formula & case & method & remark & full width at half maximum of the emission band at 0 K for hole capture at charge -1 [eV] \\
\hline
baddeleyite-type hafnia & arsenic incorporated on the hafnium sublattice (AsHf), N↑ − N↓ equivalent to 1 μB at q = 0 and 0 μB at q = -1 & HSE06 & one charge is never the lowest (negative U); the host also self-traps holes; such values missed their lab check & 0.49 \\